Formula; Symmetry; Case; Functional; E_surf [J/m^2]
ZrNb3Al2C2; P3m1; (11-20) surface, 4.7 Å film; r2SCAN+rVV10; 2.7